Compound & Space group & Functional & Result \\
\hline
Sr$_{4}$InAl & P$\bar{1}$, no. 2 & r2SCAN & zz component of the In electric-field-gradient tensor in its principal axis system 12.6 ×10²¹ V/m²; quadrupole asymmetry parameter for indium 0.53; magnitude of e²qQ/h at the In site 236 MHz; highest nuclear quadrupole resonance frequency of indium 38.3 MHz; zz component of the Al electric-field-gradient tensor in its principal axis system -1.45 ×10²¹ V/m²; quadrupole asymmetry parameter for aluminum 0.74 \\
Y$_{2}$MnPd$_{3}$Si$_{4}$ & P$\bar{4}$m2, no. 115 & r2SCAN & zz component of the Y electric-field-gradient tensor in its principal axis system -0.27 ×10²¹ V/m²; quadrupole asymmetry parameter for yttrium 0.14; zz component of the Mn electric-field-gradient tensor in its principal axis system 1.10 ×10²¹ V/m²; quadrupole asymmetry parameter for manganese 0.89; magnitude of e²qQ/h at the Mn site 8.74 MHz; highest nuclear quadrupole resonance frequency of manganese 2.36 MHz \\
SrCo$_{4}$In$_{2}$Ge$_{4}$ & I$\bar{4}$2m, no. 121 & r2SCAN & zz component of the Ge electric-field-gradient tensor in its principal axis system -18.1 ×10²¹ V/m²; quadrupole asymmetry parameter for germanium 0.28; magnitude of e²qQ/h at the Ge site 86.0 MHz; highest nuclear quadrupole resonance frequency of germanium 14.2 MHz \\
TiRhP & P-62m & r2SCAN & zz component of the Ti electric-field-gradient tensor in its principal axis system -1.90 ×10²¹ V/m²; quadrupole asymmetry parameter for titanium 0.76; magnitude of e²qQ/h at the Ti site 11.3 MHz; highest nuclear quadrupole resonance frequency of titanium 2.28 MHz; zz component of the Rh electric-field-gradient tensor in its principal axis system -4.89 ×10²¹ V/m²; quadrupole asymmetry parameter for rhodium 0.39 \\
ScMgNi & Cmcm & r2SCAN & zz component of the Sc electric-field-gradient tensor in its principal axis system 1.91 ×10²¹ V/m²; quadrupole asymmetry parameter for scandium 0.62; magnitude of e²qQ/h at the Sc site 10.1 MHz; highest nuclear quadrupole resonance frequency of scandium 2.08 MHz; zz component of the Mg electric-field-gradient tensor in its principal axis system -1.26 ×10²¹ V/m²; quadrupole asymmetry parameter for magnesium 0.19 \\
Zn$_{3}$(HPO$_{4}$)(SeO$_{3}$)$_{2}$·H$_{2}$O & P$\bar{1}$, no. 2 & r2SCAN & zz component of the P electric-field-gradient tensor in its principal axis system 2.03 ×10²¹ V/m²; quadrupole asymmetry parameter for phosphorus 0.58 \\
LaAu6In2 & Immm & r2SCAN & zz component of the La electric-field-gradient tensor in its principal axis system 4.63 ×10²¹ V/m²; quadrupole asymmetry parameter for lanthanum 0.14; magnitude of e²qQ/h at the La site 23.1 MHz; highest nuclear quadrupole resonance frequency of lanthanum 4.94 MHz; zz component of the In electric-field-gradient tensor in its principal axis system -10.4 ×10²¹ V/m²; quadrupole asymmetry parameter for indium 0.80 \\
C$_{18}$H$_{14}$BrN$_{3}$O$_{2}$S & P$\bar{1}$, no. 2 & r2SCAN+rVV10 & zz component of the S electric-field-gradient tensor in its principal axis system 16.2 ×10²¹ V/m²; quadrupole asymmetry parameter for sulfur 0.72; magnitude of e²qQ/h at the S site 27.1 MHz; highest nuclear quadrupole resonance frequency of sulfur 14.7 MHz; zz component of the Br electric-field-gradient tensor in its principal axis system 71.9 ×10²¹ V/m²; quadrupole asymmetry parameter for bromine 0.07 \\
CuZn$_{2}$AlSe$_{4}$ & I$\bar{4}$2m, no. 121 & r2SCAN & zz component of the Cu electric-field-gradient tensor in its principal axis system 1.03 ×10²¹ V/m²; quadrupole asymmetry parameter for copper 0.00; magnitude of e²qQ/h at the Cu site 5.47 MHz; highest nuclear quadrupole resonance frequency of copper 2.74 MHz; zz component of the Zn electric-field-gradient tensor in its principal axis system -0.21 ×10²¹ V/m²; quadrupole asymmetry parameter for zinc 0.00 \\
C$_{8}$H$_{8}$ClIO & P2$_{1}$/c, no. 14 & r2SCAN+rVV10 & zz component of the O electric-field-gradient tensor in its principal axis system -16.8 ×10²¹ V/m²; quadrupole asymmetry parameter for oxygen 0.90; magnitude of e²qQ/h at the O site 10.4 MHz; highest nuclear quadrupole resonance frequency of oxygen 2.80 MHz; zz component of the I electric-field-gradient tensor in its principal axis system 102 ×10²¹ V/m²; quadrupole asymmetry parameter for iodine 0.03 \\
Au$_{2}$Sn$_{2}$Sb & Cc, no. 9 & r2SCAN+rVV10 & zz component of the Sb electric-field-gradient tensor in its principal axis system -8.98 ×10²¹ V/m²; quadrupole asymmetry parameter for antimony 0.75; magnitude of e²qQ/h at the Sb site 118 MHz; highest nuclear quadrupole resonance frequency of antimony 32.5 MHz \\
ScGaAl & P$\bar{6}$m2, no. 187 & r2SCAN & zz component of the Sc electric-field-gradient tensor in its principal axis system -2.57 ×10²¹ V/m²; quadrupole asymmetry parameter for scandium 0.00; magnitude of e²qQ/h at the Sc site 13.7 MHz; highest nuclear quadrupole resonance frequency of scandium 2.93 MHz; zz component of the Ga electric-field-gradient tensor in its principal axis system 6.73 ×10²¹ V/m²; quadrupole asymmetry parameter for gallium 0.00 \\
C$_{16}$H$_{32}$N$_{4}$O$_{8}$S$_{2}$ & P$\bar{1}$, no. 2 & r2SCAN+rVV10 & zz component of the S electric-field-gradient tensor in its principal axis system 0.43 ×10²¹ V/m²; quadrupole asymmetry parameter for sulfur 0.77; magnitude of e²qQ/h at the S site 0.725 MHz; highest nuclear quadrupole resonance frequency of sulfur 0.397 MHz \\
Ba$_{8}$Ag$_{2}$Sn & P1, no. 1 & r2SCAN & zz component of the Sn electric-field-gradient tensor in its principal axis system -6.24 ×10²¹ V/m²; quadrupole asymmetry parameter for tin 0.13 \\
BaCaZr2O6 & Cmmm & r2SCAN & zz component of the Ba electric-field-gradient tensor in its principal axis system 15.3 ×10²¹ V/m²; quadrupole asymmetry parameter for barium 0.06; magnitude of e²qQ/h at the Ba site 87.5 MHz; highest nuclear quadrupole resonance frequency of barium 43.8 MHz; zz component of the Ca electric-field-gradient tensor in its principal axis system 3.24 ×10²¹ V/m²; quadrupole asymmetry parameter for calcium 0.65 \\
SrRh$_{2}$Ga$_{2}$ & I4/mmm, no. 139 & r2SCAN & zz component of the Sr electric-field-gradient tensor in its principal axis system -8.39 ×10²¹ V/m²; quadrupole asymmetry parameter for strontium 0.00; magnitude of e²qQ/h at the Sr site 61.8 MHz; highest nuclear quadrupole resonance frequency of strontium 10.3 MHz; zz component of the Rh electric-field-gradient tensor in its principal axis system 6.66 ×10²¹ V/m²; quadrupole asymmetry parameter for rhodium 0.00 \\